Crystal  Space group  Functional  V/N [A^3/atom]
La3SnN2  I4/mmm, No. 139  DFT-PBEsol  23.8